Computed values

* amorphous Ga2O3, O vacancy holding one H (charge -1; with two electrons trapped on metals): r²SCAN (remark: not checked against measurements; a learned potential made the glass; with the core hole its sign may differ; some sites aren't minima in HSE06; some sites include a lasting rearrangement of the glass) 1σ dispersion of the initial-state O 1s binding energy shift among 27 sites, averaged per site over O within 4 Å of the defect, relative to the same atoms without the defect 0.12 eV
* amorphous In-Zn oxide (In:Zn = 1:1), interstitial H (charge -1): r²SCAN (remark: not checked against measurements; a learned potential made the glass; with the core hole its sign may differ; some sites may ionize in a larger cell; some sites aren't minima in HSE06; some sites include a lasting rearrangement of the glass; most sites probably have a lower form) 1σ dispersion of the initial-state O 1s binding energy shift among 29 sites, averaged per site over O within 4 Å of the defect, relative to the same atoms without the defect 0.09 eV